Calculated properties

1. Ca3PdSn3Bi2 [P-62m]: r²SCAN+rVV10 ħω_p 4.30 eV, rms electron group velocity at EF 6.72 ×10⁵ m/s, ρλ 19.3 ×10⁻¹⁶ Ω m², lowest free-carrier plasma energy 3.64 eV, largest principal value of ωp 4.59 eV, figure of merit ρλ along the optimal transport axis 17.4 ×10⁻¹⁶ Ω m²
2. monoclinic ThVO₄Cl [C2/m]: r2SCAN closest V–O contact distance 1.68 Å, closest Th–O contact distance 2.30 Å, closest Th–Cl contact distance 2.87 Å
3. orthorhombic Cs₂SrInSb₂ [Ibam]: r²SCAN+rVV10 CIE L* 63, color coordinate a* -1, CIE 1976 b* coordinate 0.00, chroma C* 1
4. monoclinic Sm₂NiMnO₆ [P2₁/c]: r²SCAN+U shifted to the HSE06 gap 589 nm refractive index for polarization 20° off the c-axis 2.43, principal refractive index at 589 nm (15° from a) 2.46, index of refraction along b at a wavelength of 589 nm 2.47